Crystal, Space group, System, Functional, Remark, Result
reaction Rh(C2H4)2(Cp)* + O* → Rh(C2H4)2* + cyclo[CH(O)CHCHCHCH]* on Rh(111) precovered with 5.1 O per nm², -, 1.57 nm² cell, harmonic transition-state theory on r2SCAN+rVV10//rev-vdW-DF2, "the same calculation in rev-vdW-DF2 missed its lab check on clean surfaces' barriers; only an estimate, as no saddle converged; the slab's lower magnetic state isn't used; may be too fast, as any rise to the separated fragments isn't counted", "lg(kf/s⁻¹) at 200 °C, site-normalised, unit coverages 0.2; lg(kf/s⁻¹) at 300 °C, site-normalised, unit coverages 2.5; lg(kf/s⁻¹) at 400 °C, site-normalised, unit coverages 4.1"
tetragonal SrTiO3, I4/mcm, "Rh on Ti's site, charge -1, atom: Ti with 6 O at 1.89 to 1.98 Å, 3.9 Å from the defect", r2SCAN ΔSCF, "such values missed their lab check, which had only other elements", Ti 2p core-level shift relative to the perfect crystal -0.31 eV; initial-state contribution to the Ti 2p core-level shift relative to the perfect crystal -0.13 eV; screening contribution to the Ti 2p binding-energy shift with respect to the pristine crystal -0.18 eV
"SiO2(101) (α-cristobalite, 4.9 single silanols/nm²)", -, "reaction O-Zr(MeCp)2(OMe)* + NH3 → O-Zr(MeCp)2(NH2)* + MeOH (co-reactant's ligand exchange; following O-H* + Zr(MeCp)2Me(OMe) → O-Zr(MeCp)2(OMe)* + CH4; the grafted Zr is bonded to one O of the surface), 1.63 nm² cell", r2SCAN+rVV10, this method missed its lab check on barriers, "Ea (from the adsorbed state) 0.57 eV; ΔETS (vs. separated reactants) 0.05 eV; reverse activation energy from an intermediate 0.40 eV; effective activation barrier E_eff (maximum height of any state above any preceding state, desorption included) 1.31 eV"
amorphous phase of In-Ga-Zn-O with 1:3:2 cation stoichiometry, -, "Ga atom (bonded to 5 O; 2.50 Å from the defect) at interstitial H (charge +1; as a hydroxyl; nearest metals Ga at 2.4 Å, Ga at 2.5 Å, Ga at 2.5 Å, Zn at 2.6 Å and In at 3.1 Å)", HSE06 on r2SCAN geometries, such values missed their lab check; a learned potential made the glass, ⁷¹Ga quadrupolar coupling constant C_Q 26.5 MHz
"(Be, Sn)-codoped w-AlN with Be on 25% and Sn on 25% of cation sites", -, "stress-free, one quasi-random Al24Be12Sn12N48 cell, uniform polarization reversal through the layered hexagonal structure", HSE06 on r2SCAN+rVV10 geometries, -, calculated bandgap energy (at the transition state) 1.60 eV
MgAl2O4 spinel, Fd-3m, "Ru on Mg's site, with the pure elements as reservoirs", r2SCAN with HSE06 band edges, not checked against measurements, "ΔHf (EF = E_VBM + Eg/2) 7.60 eV; energetically most favorable charge state, Fermi level halfway between VBM and CBM 1 e"
non-crystalline In-Ga oxide of metal composition In:Ga = 1:2, -, "In atom (with a share of the trapped electrons; neighbours O at 2.19, 2.20 and 2.46 Å; nearest metal In at 3.01 Å; 2.85 Å from the defect) at interstitial H (charge -1; as a hydroxyl; nearest metals Ga at 2.5 Å, Ga at 2.6 Å, In at 2.9 Å, In at 3.1 Å and Ga at 3.3 Å)", DFT (r2SCAN), "a learned potential made the glass; it may ionize in a larger cell; metals trap two of the electrons, and in HSE06 such forms are almost never as stable as charge +1", "gain ΔNs in sphere-integrated s-state occupation, referenced to the same atom in the defect-free system 0.35"
pristine NiSi(010) in the Pnma setting with b as the smallest lattice parameter, -, "Cl atom (bonded to Si of the surface) of reacted NbCl5 (split into Cl3Nb (on Ni and Si), Cl (on Si) and Cl (on Ni and Si)), coverage 0.89 per nm²", RPBE ΔSCF on r2SCAN+rVV10 geometries, "not checked against measurements; the thin slab distorts; the surface is metastable, as it has a lower form; other products may be lower", "ΔEB(Cl 2p3/2) + Φ(adsorbate-free surface), relative to the average over 5 Cl bonded to Nb in gaseous NbCl5 -2.83 eV"
2H-AlN, -, "complex formed by a Ti dopant on an Al site and an interstitial H atom, charge -1, Cs symmetry, local vibrational mode: the 2nd highest of 3", PBEsol at r2SCAN's lattice, -, harmonic vibrational wavenumber 1499 1/cm
*CH3CH2CH2CH3 → *CH3CH2CH2CH2 + *H on the Co/Si-terminated CoSi2(110) facet, -, -, RPBE//rev-vdW-DF2, not checked against measurements, "reaction energy E_rxn, non-interacting separate adsorbates 0.32 eV"
C on O's site with added H near the interface of amorphous Al2O3 on amorphous InGaZnO4, -, 0.1 Å into the amorphous InGaZnO4 from interface 2, hybrid DFT (HSE06), one site in one model; one charge is only metastable; the glass itself may hold the carrier; the passivant doesn't stay bonded at the defect; its depth differs with its charge; this method missed its lab check, (+1/0) charge transition level above the a-InGaZnO4 VBM 3.04 eV
the gas-phase ion-pair formation e⁻ + Te(NMe2)(OH) → Te(OH)⁻ + NMe2⁺ (rearranged) + e⁻, -, -, r2SCAN-D4//ωB97X-D3(BJ), not checked against measurements, thermochemical threshold Eth(0 K) 6.03 eV
monoclinic HfO2, P21/c, "Nb on Hf's site next to interstitial O, in its lowest form at each charge", DFT (r2SCAN), not checked against measurements, "ΔV_rel (q = -1, EF = EV) -0.8 Å³; ΔV_rel (q = -1, EF = EC) -1.7 Å³; dE_f/dε_∥ ((001) biaxial strain, tension positive, charge state -1, EF = E_VBM) 97 meV/%; strain derivative of the defect formation energy under uniaxial tension along [100], charge state -1, Fermi level at the VBM 43 meV/%"
C, Fd-3m, "Mn on C's site, net spin 2 μB at charge +1 and 1 μB at charge 0", hybrid DFT (HSE06), such values missed their lab check, photoluminescence linewidth at 0 K for recombination of a conduction-band electron with the defect in charge state +1 0.19 eV; FWHM at 0 K of the luminescence from hole capture by a centre of charge 0 0.18 eV
single Pt atom adsorbed on monolayer 1T-HfS2, -, -, transition-state theory on PBEsol with r2SCAN+rVV10's prefactor, the same calculation in r2SCAN+rVV10 missed its lab check on barriers, adatom hop rate per path along the easy diffusion direction at 25 °C 11 s⁻¹; adatom hop rate per path along the easy diffusion direction at 100 °C 2100 s⁻¹; adatom hop rate per path along the easy diffusion direction at 250 °C 800000 s⁻¹; adatom hop rate per path along the easy diffusion direction at 400 °C 2.2e+07 s⁻¹
non-crystalline In-Ga oxide of metal composition In:Ga = 1:5, -, "O atom (bonded to 3 Ga; 3.14 Å from the defect) at an O vacancy (charge +2; the missing O was bonded to 1 In and 2 Ga; nearest metals Ga at 2.5 Å, In at 2.7 Å, In at 3.4 Å, Ga at 3.6 Å and Ga at 3.7 Å)", HSE06 on r2SCAN geometries, such values missed their lab check; a learned potential made the glass; includes a lasting rearrangement of the glass, C_Q(¹⁷O) 6.37 MHz